scalar-relativistic r2SCAN gives a free pair of neutral helium and krypton atoms (interaction energy as a fraction of the bare internuclear repulsion, lowest state identified) (remark: this method missed its lab check on noble gases' repulsion below 80 eV) a screening function at an interatomic distance of 0.07 Å of 0.586, a screening function at an interatomic distance of 0.1 Å of 0.491, a screening function at an interatomic distance of 0.125 Å of 0.427, a screening function at an interatomic distance of 0.15 Å of 0.372, a screening function at an interatomic distance of 0.2 Å of 0.285 and a screening function at an interatomic distance of 0.25 Å of 0.224. scalar-relativistic r2SCAN gives a free pair of neutral argon and tellurium atoms (interaction energy as a fraction of the bare internuclear repulsion, lowest state identified) (remark: not checked against measurements) a screening function at an interatomic distance of 0.25 Å of 0.180, a screening function at an interatomic distance of 0.3 Å of 0.144, a screening function at an interatomic distance of 0.35 Å of 0.113, a screening function at an interatomic distance of 0.4 Å of 0.0908, a screening function at an interatomic distance of 0.45 Å of 0.0744 and a screening function at an interatomic distance of 0.5 Å of 0.0621. scalar-relativistic r2SCAN predicts that a free pair of neutral strontium and cadmium atoms (interaction energy as a fraction of the bare internuclear repulsion, lowest state identified) (remark: not checked against measurements) has a screening function at an interatomic distance of 0.7 Å of 0.0245, a screening function at an interatomic distance of 0.8 Å of 0.0169, a screening function at an interatomic distance of 0.9 Å of 0.0116, a screening function at an interatomic distance of 1 Å of 0.00810, a screening function at an interatomic distance of 1.1 Å of 0.00578 and a screening function at an interatomic distance of 1.2 Å of 0.00421. scalar-relativistic r2SCAN gives a free pair of neutral sodium and thallium atoms (interaction energy as a fraction of the bare internuclear repulsion, lowest state identified) (remark: not checked against measurements; lacks spin-orbit coupling, which matters here) a screening function at an interatomic distance of 0.9 Å of 0.0127, a screening function at an interatomic distance of 1 Å of 0.00921, a screening function at an interatomic distance of 1.1 Å of 0.00656, a screening function at an interatomic distance of 1.2 Å of 0.00467, a screening function at an interatomic distance of 1.3 Å of 0.00335 and a screening function at an interatomic distance of 1.4 Å of 0.00243. scalar-relativistic r2SCAN predicts that an isolated pair of neutral F and Ne atoms (lowest electronic state found, the interaction energy over the bare nuclei's repulsion) (remark: not checked against measurements) has a screening function at an interatomic distance of 0.7 Å of 0.0400, a screening function at an interatomic distance of 0.8 Å of 0.0279, a screening function at an interatomic distance of 0.9 Å of 0.0208, a screening function at an interatomic distance of 1 Å of 0.0167, a screening function at an interatomic distance of 1.1 Å of 0.0128 and a screening function at an interatomic distance of 1.2 Å of 0.00871. scalar-relativistic r2SCAN gives a free pair of neutral germanium and barium atoms (interaction energy as a fraction of the bare internuclear repulsion, lowest state identified) (remark: not checked against measurements) a screening function at an interatomic distance of 2.2 Å of -2.22e-06, a screening function at an interatomic distance of 2.4 Å of -0.000108 and a screening function at an interatomic distance of 2.6 Å of -0.000179. scalar-relativistic r2SCAN predicts that a free pair of neutral nitrogen and xenon atoms (interaction energy as a fraction of the bare internuclear repulsion, lowest state identified) (remark: not checked against measurements) has a screening function at an interatomic distance of 3 Å of 4.51e-05 and a screening function at an interatomic distance of 3.25 Å of 1.37e-05. scalar-relativistic r2SCAN gives a free pair of neutral oxygen and gold atoms (interaction energy as a fraction of the bare internuclear repulsion, lowest state identified) (remark: not checked against measurements) a screening function at an interatomic distance of 1.8 Å of -0.000512. scalar-relativistic r2SCAN gives an isolated pair of neutral Sc and Ru atoms (lowest electronic state found, the interaction energy over the bare nuclei's repulsion) (remark: not checked against measurements) a screening function at an interatomic distance of 0.25 Å of 0.180, a screening function at an interatomic distance of 0.3 Å of 0.144, a screening function at an interatomic distance of 0.35 Å of 0.113, a screening function at an interatomic distance of 0.4 Å of 0.0901, a screening function at an interatomic distance of 0.45 Å of 0.0729 and a screening function at an interatomic distance of 0.5 Å of 0.0596. scalar-relativistic r2SCAN gives a free pair of neutral selenium and lanthanum atoms (interaction energy as a fraction of the bare internuclear repulsion, lowest state identified) (remark: not checked against measurements; r2SCAN's free La atom has a configuration that isn't the lowest in CCSD(T)) a screening function at an interatomic distance of 1.1 Å of 0.00599, a screening function at an interatomic distance of 1.2 Å of 0.00442, a screening function at an interatomic distance of 1.3 Å of 0.00322, a screening function at an interatomic distance of 1.4 Å of 0.00232, a screening function at an interatomic distance of 1.5 Å of 0.00162 and a screening function at an interatomic distance of 1.6 Å of 0.00108. scalar-relativistic r2SCAN gives a free pair of neutral beryllium and cadmium atoms (interaction energy as a fraction of the bare internuclear repulsion, lowest state identified) (remark: not checked against measurements) a screening function at an interatomic distance of 1.5 Å of 0.00332, a screening function at an interatomic distance of 1.6 Å of 0.00251, a screening function at an interatomic distance of 1.8 Å of 0.00145, a screening function at an interatomic distance of 2 Å of 0.000700, a screening function at an interatomic distance of 2.2 Å of 0.000250 and a screening function at an interatomic distance of 2.4 Å of 5.01e-06. scalar-relativistic r2SCAN predicts that a free pair of neutral calcium and technetium atoms (interaction energy as a fraction of the bare internuclear repulsion, lowest state identified) (remark: not checked against measurements) has a screening function at an interatomic distance of 0.25 Å of 0.183, a screening function at an interatomic distance of 0.3 Å of 0.146, a screening function at an interatomic distance of 0.35 Å of 0.116, a screening function at an interatomic distance of 0.4 Å of 0.0922, a screening function at an interatomic distance of 0.45 Å of 0.0744 and a screening function at an interatomic distance of 0.5 Å of 0.0609. scalar-relativistic r2SCAN gives a free pair of neutral sulfur and rubidium atoms (interaction energy as a fraction of the bare internuclear repulsion, lowest state identified) (remark: not checked against measurements) a screening function at an interatomic distance of 1.1 Å of 0.0104, a screening function at an interatomic distance of 1.2 Å of 0.00748, a screening function at an interatomic distance of 1.3 Å of 0.00534, a screening function at an interatomic distance of 1.4 Å of 0.00383, a screening function at an interatomic distance of 1.5 Å of 0.00278 and a screening function at an interatomic distance of 1.6 Å of 0.00197. scalar-relativistic r2SCAN predicts that a free pair of neutral iridium and gold atoms (interaction energy as a fraction of the bare internuclear repulsion, lowest state identified) (remark: not checked against measurements; lacks spin-orbit coupling, which matters here) has a screening function at an interatomic distance of 2 Å of 7.16e-06, a screening function at an interatomic distance of 2.2 Å of -4.77e-05 and a screening function at an interatomic distance of 2.4 Å of -6.78e-05. scalar-relativistic r2SCAN predicts that a free pair of neutral boron and potassium atoms (interaction energy as a fraction of the bare internuclear repulsion, lowest state identified) (remark: not checked against measurements) has a screening function at an interatomic distance of 0.7 Å of 0.0591, a screening function at an interatomic distance of 0.8 Å of 0.0424, a screening function at an interatomic distance of 0.9 Å of 0.0297, a screening function at an interatomic distance of 1 Å of 0.0208, a screening function at an interatomic distance of 1.1 Å of 0.0147 and a screening function at an interatomic distance of 1.2 Å of 0.0106. scalar-relativistic r2SCAN predicts that a free pair of neutral vanadium and germanium atoms (interaction energy as a fraction of the bare internuclear repulsion, lowest state identified) (remark: not checked against measurements; r2SCAN's free V atom has a configuration that isn't the lowest in CCSD(T)) has a screening function at an interatomic distance of 0.9 Å of 0.0134, a screening function at an interatomic distance of 1 Å of 0.00945, a screening function at an interatomic distance of 1.1 Å of 0.00653, a screening function at an interatomic distance of 1.2 Å of 0.00447, a screening function at an interatomic distance of 1.3 Å of 0.00304 and a screening function at an interatomic distance of 1.4 Å of 0.00204. scalar-relativistic r2SCAN gives a free pair of neutral helium and strontium atoms (interaction energy as a fraction of the bare internuclear repulsion, lowest state identified) (remark: not checked against measurements) a screening function at an interatomic distance of 3.5 Å of 0.000301 and a screening function at an interatomic distance of 3.75 Å of 0.000217. scalar-relativistic r2SCAN predicts that a free pair of neutral boron and scandium atoms (interaction energy as a fraction of the bare internuclear repulsion, lowest state identified) (remark: not checked against measurements) has a screening function at an interatomic distance of 0.35 Å of 0.165, a screening function at an interatomic distance of 0.4 Å of 0.136, a screening function at an interatomic distance of 0.45 Å of 0.113, a screening function at an interatomic distance of 0.5 Å of 0.0960, a screening function at an interatomic distance of 0.6 Å of 0.0694 and a screening function at an interatomic distance of 0.7 Å of 0.0479. scalar-relativistic r2SCAN predicts that a free pair of neutral chromium and xenon atoms (interaction energy as a fraction of the bare internuclear repulsion, lowest state identified) (remark: not checked against measurements) has a screening function at an interatomic distance of 1.3 Å of 0.00380, a screening function at an interatomic distance of 1.4 Å of 0.00279, a screening function at an interatomic distance of 1.5 Å of 0.00206, a screening function at an interatomic distance of 1.6 Å of 0.00153, a screening function at an interatomic distance of 1.8 Å of 0.000850 and a screening function at an interatomic distance of 2 Å of 0.000458. scalar-relativistic r2SCAN gives a free pair of neutral potassium and osmium atoms (interaction energy as a fraction of the bare internuclear repulsion, lowest state identified) (remark: not checked against measurements; lacks spin-orbit coupling, which matters here) a screening function at an interatomic distance of 1 Å of 0.00675, a screening function at an interatomic distance of 1.1 Å of 0.00469, a screening function at an interatomic distance of 1.2 Å of 0.00328, a screening function at an interatomic distance of 1.3 Å of 0.00229, a screening function at an interatomic distance of 1.4 Å of 0.00158 and a screening function at an interatomic distance of 1.5 Å of 0.00105. scalar-relativistic r2SCAN predicts that a free pair of neutral beryllium and antimony atoms (interaction energy as a fraction of the bare internuclear repulsion, lowest state identified) (remark: not checked against measurements) has a screening function at an interatomic distance of 0.125 Å of 0.397, a screening function at an interatomic distance of 0.15 Å of 0.347, a screening function at an interatomic distance of 0.2 Å of 0.274, a screening function at an interatomic distance of 0.25 Å of 0.217, a screening function at an interatomic distance of 0.3 Å of 0.172 and a screening function at an interatomic distance of 0.35 Å of 0.138. scalar-relativistic r2SCAN predicts that a free pair of neutral magnesium and tantalum atoms (interaction energy as a fraction of the bare internuclear repulsion, lowest state identified) (remark: not checked against measurements; lacks spin-orbit coupling, which matters here) has a screening function at an interatomic distance of 0.9 Å of 0.0115, a screening function at an interatomic distance of 1 Å of 0.00849, a screening function at an interatomic distance of 1.1 Å of 0.00618, a screening function at an interatomic distance of 1.2 Å of 0.00448, a screening function at an interatomic distance of 1.3 Å of 0.00327 and a screening function at an interatomic distance of 1.4 Å of 0.00240. scalar-relativistic r2SCAN gives a free pair of neutral hydrogen and silicon atoms (interaction energy as a fraction of the bare internuclear repulsion, lowest state identified) (remark: not checked against measurements) a screening function at an interatomic distance of 0.25 Å of 0.290, a screening function at an interatomic distance of 0.3 Å of 0.243, a screening function at an interatomic distance of 0.35 Å of 0.209, a screening function at an interatomic distance of 0.4 Å of 0.182, a screening function at an interatomic distance of 0.45 Å of 0.160 and a screening function at an interatomic distance of 0.5 Å of 0.140. scalar-relativistic r2SCAN gives a free pair of neutral neon and iodine atoms (interaction energy as a fraction of the bare internuclear repulsion, lowest state identified) (remark: not checked against measurements) a screening function at an interatomic distance of 0.2 Å of 0.249, a screening function at an interatomic distance of 0.25 Å of 0.192, a screening function at an interatomic distance of 0.3 Å of 0.153, a screening function at an interatomic distance of 0.35 Å of 0.124, a screening function at an interatomic distance of 0.4 Å of 0.102 and a screening function at an interatomic distance of 0.45 Å of 0.0825.